When Sr2OCl2 (Cmmm) is calculated with SevenNet-0 (machine-learned potential) (remark: without LO-TO splitting), the highest optical phonon frequency at Γ is 396 cm^-1.
We ran DFT-PBEsol on CoCu2Ag (P-6m2) (remark: without LO-TO splitting) and found that its highest optical phonon frequency at Γ is 265 cm^-1.
When Hf2Se3Te (P3m1) is calculated with r²SCAN+D3(BJ), the mass density is 7.531 g/cc, the average nearest-neighbor distance ⟨d_NN⟩ is 2.716 angstrom, the a is 3.705 angstrom, the lattice constant c is 13.38 angstrom and the mean bond length between the Hf site and its 6 nearest neighbours is 2.736 angstrom.
We ran mBJ on InCd2AlO5 (P6_3/mmc) and found that its average electron effective mass is 0.31 m_e.
When Ti2SiV (P4/mmm) is calculated with DFT (LDA) (remark: doubtful), the average Fermi velocity is 2.202 10⁵ m/s.
When Al5Cu4Ag3 (Cmm2) (pressure: 20 GPa) is calculated with EAM (force field), the cell volume per atom is 13.5 Å³ per atom.
When galena (lead sulfide) (Fm-3m) is calculated with DFT-PBE, the heat of formation is -0.55 eV atom⁻¹. Experimentally, it has a formation enthalpy of -100 kJ/mol (298 K).
When Sn2Ge3SiN8 (C2/m) is calculated with DFT-PBEsol, the calculated smallest direct gap is 0.943 eV.
We ran DFT-PBE on a sheet of TiVSe2Te2 (-1% biaxial strain in its plane) and found that its electronic DOS in a window of about ±0.2 eV centered on the Fermi energy is 0.546 states/eV per atom, its spin polarization P close to the Fermi level is 35.32 % and its largest on-site spin moment is 1.113 μB.
When GaInAsSb (R3m) (uniaxial strain ε = +2% along [0001]) is calculated with PET-OMat-S (machine-learned potential), the energy difference ΔE with respect to the unstrained lattice is 2.889 meV/atom and the longitudinal stress in uniaxial tension (+) or compression (−) is 1.502 GPa.
We ran LAK on Pb2AsVO6 (Pmm2) (using the Pb2AsTaO6 cell parameters) and found that its electronic DOS in a window of about ±0.2 eV centered on the Fermi energy is 0.213 states/eV per atom, its spin polarization P close to the Fermi level is 73.57 % and its largest on-site spin moment is 0.325 μB.
When RbC8 (Fddd) (-2.25% uniaxial strain along [010]) is calculated with DFT-PBE (remark: doubtful), the electronic DOS in a window of about ±0.4 eV centered on the Fermi energy is 0.190 states/eV per atom.
We ran DFT-r2SCAN on Mg4CaBaP4 (P2/m) and found that its average electron effective mass is 0.39 m_e.
When TiSiC2 (R3m) (+2% biaxial strain in the (0001) plane) is calculated with DFT-PBEsol, the a is 3.233 angstrom, the lattice constant c is 15.82 angstrom, the mass density is 3.479 g/cc, the average nearest-neighbor distance ⟨d_NN⟩ is 1.940 angstrom, the smallest first-neighbour distance of titanium is 2.008 angstrom and the longest Ti bond length in the first coordination shell is 2.061 angstrom.
We ran MACE-MPA-0 (machine-learned potential) on Ag7Pd (Pmm2) and found that its lowest optical-branch frequency at the BZ center (negative for an imaginary mode) is 49.57 cm^-1.
We ran vdW-DF-cx on CoFe7N2 (P4/mmm) and found that its electronic DOS in a window of about ±0.2 eV centered on the Fermi energy is 1.121 states/eV per atom, its spin polarization P close to the Fermi level is -45.93 % and its largest on-site spin moment is 2.924 μB.
When SiSn (P-3m1) is calculated with MS2, the heat of formation is 0.26 eV atom⁻¹.
We ran DFT-PBEsol on hexagonal niobium diboride (+1.2% (0001) biaxial strain) and found that its electronic DOS in a window of about ±0.2 eV centered on the Fermi energy is 0.324 states/eV per atom, its average Fermi velocity is 8.338 10⁵ m/s, its energy difference ΔE with respect to the unstrained lattice is 4.481 meV/atom and its half-trace of the in-plane stress tensor (compression negative) is 6.862 GPa.
When Sr2RhO4 (distrontium rhodate) (I4/mmm) is calculated with DFT-PBEsol, the electronic DOS in a window of about ±0.2 eV centered on the Fermi energy is 0.482 states/eV per atom, the spin polarization P close to the Fermi level is -28.27 % and the largest on-site spin moment is 0.563 μB.
When Al3GaP2N6 (P3m1) (using the GaAl3B2N6 cell parameters) is calculated with DFT-PBE (remark: doubtful), the electronic DOS in a window of about ±0.4 eV centered on the Fermi energy is 0.164 states/eV per atom.
We ran DFT-r2SCAN on CoRu2 (Fm-3m) and found that its electronic DOS in a window of about ±0.2 eV centered on the Fermi energy is 1.177 states/eV per atom, its average Fermi velocity is 3.496 10⁵ m/s, its spin polarization P close to the Fermi level is -9.46 % and its largest on-site spin moment is 1.396 μB.
When Ti2NbW3Al10 (P4mm) is calculated with PET-OMAD-S (machine-learned potential), the cell volume per atom is 15.2 Å³ per atom.
When villiaumite (sodium fluoride) is calculated with DFT-PBE, the total (electronic + ionic) dielectric constant is 5.4. Measurements on it find a static permittivity of 5.08 (298 K).
When NbZr3O8 (R-3m) (at 2.5 GPa) is calculated with DFT-PBEsol, the cell volume per atom is 10.6 Å³ per atom.
When InLiCl4 (R-3m) is calculated with PET-OMat-S+D3(BJ) (machine-learned potential), the lowest optical-branch frequency at the BZ center (negative for an imaginary mode) is -98.61 cm^-1.
We ran rVV10 on ZrSi2C3 (P3m1) and found that its heat of formation is 0.44 eV atom⁻¹.
When GeSi5C6 (P3m1) (using the SnSi5C6 cell parameters) is calculated with DFT-HSE06, the calculated smallest direct gap is 4.122 eV.
We ran DFT-PBEsol on FeZrRbAs2 (I-4m2) (ferromagnetically ordered) and found that its a is 4.196 angstrom, its lattice constant c is 14.37 angstrom, its mass density is 5.021 g/cc and its average nearest-neighbor distance ⟨d_NN⟩ is 2.786 angstrom.
When Hg4SSe2Te (Cm) is calculated with DFT-r2SCAN (remark: doubtful), the heat of formation is -0.21 eV atom⁻¹.
We ran DFT-PBE on Rb2Cs3Br2I3 (I4/mmm) and found that its cell volume per atom is 50.3 Å³ per atom.
We ran DFT-PBEsol on Si2C (P3m1) and found that its a is 3.059 angstrom, its lattice constant c is 18.69 angstrom, its mass density is 2.989 g/cc and its average nearest-neighbor distance ⟨d_NN⟩ is 1.985 angstrom.
When B2 PdCu (Pm-3m) (+1% (001) biaxial strain) is calculated with MEAM (force field), the lowest optical-branch frequency at the BZ center (negative for an imaginary mode) is 170.9 cm^-1.